Simulation summary

ordered Hf0.5Ti0.5VSi4 in Cm by SevenNet-0 (machine-learned potential) (remark: doubtful: it relaxed to a cell whose proportions differ from the given one's by over 8%) → compression modulus 128 GPa
Tl2ZnSnS4 in C2/m by MACE-MPA-0 (machine-learned potential) → compression modulus 24 GPa
ordered GaTe0.5Se0.5 in P3m1 by PET-OMAD-S+D3(BJ) (machine-learned potential) → compression modulus 36 GPa
Ag2HgSiTe4 in I-42m by GGA-PBEsol → compression modulus 48 GPa
Cu2CN2 in I4/mmm by WC → compression modulus 116 GPa
VW2N3 in R32, R32 site ordering, fraction of unlike pairs = 58% by PET-OMAD-S (machine-learned potential) → compression modulus 350 GPa
ordered HfSn0.5Si0.5O4 in Cmm2 by MACE-MPA-0 (machine-learned potential) → compression modulus 205 GPa
PbSnO2 in P4mm by rev-vdW-DF2 → compression modulus 36 GPa
Cs2AgScF6 in Fm-3m by GGA-PBE → compression modulus 43 GPa
Lu5Sn3 in P63/mcm by PET-OMat-S (machine-learned potential) → compression modulus 70 GPa
FeZn3Ni3Ge in P4mm by MACE-MPA-0 (machine-learned potential) → compression modulus 122 GPa
Ag2Sb in R-3m by PET-OMAD-S (machine-learned potential) → compression modulus 83 GPa